Simulation summary

Task: estimate the r2SCAN+rVV10 result for an N atom (in C8H20N2Si; bonded to H, C and Si, and to Ru of the surface) of reacted SiH2(NHtBu)2 (split into C8H20N2Si (on O and Ru) and 2 × H (on Ru)) on (2×2)-O/Ru(0001) (0.25 ML, hcp hollow) (surface concentration Γ = 0.57 nm⁻²) (remark: other products may be lower).
Answer: internuclear distance of the nitrogen-hydrogen bond 1.02 angstrom, internuclear distance of the nitrogen-carbon bond 1.52 angstrom, internuclear distance of the nitrogen-silicon bond 1.81 angstrom, distance from adsorbate N to the bonded surface Ru atom 2.28 angstrom and height relative to the topmost heavy atom of the surface before adsorption 1.1 angstrom

Task: estimate the r2SCAN+rVV10 result for an N atom (bonded to 2 H and N; donating an H bond to O) of intact adsorbed N2H4 on surface-hydroxylated m-ZrO₂(1̄11) (4.5 OH_br/nm²) (surface concentration Γ = 0.75 nm⁻²).
Answer: internuclear distance of the nitrogen-hydrogen bond 1.02 angstrom, nitrogen–nitrogen bond length 1.44 angstrom, r(H···O) as hydrogen-bond donor 2.04 angstrom and height relative to the topmost heavy atom of the surface before adsorption 1.4 angstrom

Task: estimate the r2SCAN+rVV10 result for an N atom (in NH2; bonded to 2 H, and to 2 Ni of the surface) of the adsorbed product of the step NH3 → NH2* + H* (NH3 dissociates at a bond to H) on adsorbate-free Ni(111) (surface concentration Γ = 1.20 nm⁻²) (remark: the product may have lower forms).
Answer: internuclear distance of the nitrogen-hydrogen bond 1.02 angstrom, smallest r(N–Ni) to a substrate atom 1.90 angstrom, maximum N–Ni bond distance to the substrate 1.94 angstrom and height relative to the topmost heavy atom of the surface before adsorption 1.6 angstrom

Task: estimate the r2SCAN+rVV10 result for a surface N atom (bonded to H and 2 Si; 0.3 Å below the adsorbate-free surface's top heavy atom) beside reacted Ta(NMe2)5 (split into C8H23N4Ta (on N and Si), H (on N) and C2H6N (on Si)) on bare β-Si3N4(0001) (coverage 0.67 per nm²) (remark: the surface is metastable, as it has a lower form; other products may be lower).
Answer: internuclear distance of the nitrogen-hydrogen bond 1.01 angstrom, length of the shortest nitrogen–silicon bond 1.69 angstrom and maximum bond distance r_max(N–Si) 1.73 angstrom